Task: estimate the DFT (r2SCAN) result for Al2Ir2NiFeTi2 (space group P-4m2, #115).
Answer: mean net atomic charge of Ti from Bader analysis 1.50 e, mean net atomic charge of Fe from Bader analysis -0.59 e, mean net atomic charge of Ni from Bader analysis -0.72 e, mean net atomic charge of Ir from Bader analysis -2.81 e and mean net atomic charge of Al from Bader analysis 1.97 e